DFT results

* TaWMoSe6 (Cm), freestanding sheet, 1L nanosheet: r²SCAN (remark: doubtful: it includes the strain energy of another functional's geometry) heat of formation -0.73 eV atom⁻¹
* Pd2P (Cmc2_1): r²SCAN (remark: doubtful: it includes the strain energy of another functional's geometry) heat of formation -0.43 eV atom⁻¹
* NbW3S3Se5 (P3m1), neutral S vacancy (site 1 of 3), 36-atom cell: rVV10 DOS within ~0.4 eV of EF 0.333 states/eV per atom
* Ba2SrGaO (P4/mmm): r²SCAN elastic constant C33 71.03 GPa, elastic constant C44 23.81 GPa, VRH Poisson's ratio 0.257, vL (polycrystal) 3.678 km/s, polycrystalline transverse sound velocity 2.105 km/s, Debye temperature (elastic) 223.2 K
* NaHgF3 (R3c), neutral antisite sodium on the mercury sublattice, 40-atom supercell, referenced to the pure elements: PBEsol (remark: doubtful) formation enthalpy -1.77 eV
* MgSc6Cu5 (Cmmm), (010) surface, 13.8 Å film: BEEF-vdW work function φ 3.59 eV
* Sr5PbTe6 (P-31m): LDA (VWN) (remark: doubtful: it includes the strain energy of another functional's geometry) enthalpy of mixing ΔH_mix from the P63/mmc end members SrTe and PbTe 4.412 meV atom⁻¹
* PbBi2S4 (R-3m), freestanding sheet, layer count 2: BEEF-vdW cleaving energy 0.19 J/m^2
* iridium monoboride (100) surface (Pnma), 11.5-Å-thick slab: r²SCAN (remark: doubtful: it includes the strain energy of another functional's geometry) surface formation energy 1.04 J/m^2
* Mg3Cd3Zn2S8 (P-4), neutral Zn vacancy (site 1 of 2), 32-atom cell: PBEsol (remark: doubtful: the moment doesn't fit the electron count, so bands are partly filled on this k-mesh) calculated largest spacing between adjacent energy levels near the Fermi level 2.040 eV, calculated gap between the highest occupied and lowest unoccupied levels 0.000 eV
* Ti4Ir2Co (R-3m), neutral antisite cobalt on the iridium sublattice, 28-atom supercell, referenced to the pure elements: PBEsol formation enthalpy 1.18 eV
* SrPdSb (11-20) surface (P6_3/mmc), 9.0-Å-thick slab: HSE06 work function φ 4.02 eV